Simulation summary

Task: estimate the rev-vdW-DF2 result for one Sn atom in Rh(110) (substitutional site, top surface layer).
Answer: perpendicular height of tin measured from the outermost atoms of the clean surface 0.33 angstrom, distance of Sn from the ideal lattice position 0.33 angstrom, r(Sn–nearest Rh) 2.73 angstrom, q_Bader(Sn) 0.56 e and largest atomic displacement in the host lattice 0.04 angstrom

Task: estimate the rev-vdW-DF2 result for one Sn atom in Ru(0001) (substitutional site, top surface layer).
Answer: perpendicular height of tin measured from the outermost atoms of the clean surface 0.51 angstrom, distance of Sn from the ideal lattice position 0.51 angstrom, r(Sn–nearest Ru) 2.83 angstrom, q_Bader(Sn) 0.32 e and largest atomic displacement in the host lattice 0.08 angstrom

Q: What does rev-vdW-DF2 give for Sn substituting for one Ti atom at a depth of 4.0 Å in Al-terminated Al3Ti(110) (Sn displaced from the lattice site after relaxation)?
A: The perpendicular height of tin measured from the outermost atoms of the clean surface is -3.12 angstrom, the distance of Sn from the ideal lattice position is 0.91 angstrom, the r(Sn–nearest Al) is 2.79 angstrom, the r(Sn–nearest Ti) is 3.28 angstrom, the q_Bader(Sn) is -1.04 e and the largest atomic displacement in the host lattice is 0.83 angstrom.

Task: estimate the rev-vdW-DF2 result for Sn substituting for one Nb atom at a depth of 0.7 Å in Si-terminated NbSi2(10-12) (Sn displaced from the lattice site after relaxation).
Answer: perpendicular height of tin measured from the outermost atoms of the clean surface 0.32 angstrom, distance of Sn from the ideal lattice position 1.27 angstrom, r(Sn–nearest Si) 2.95 angstrom, r(Sn–nearest Nb) 3.08 angstrom, q_Bader(Sn) 0.32 e and largest atomic displacement in the host lattice 1.19 angstrom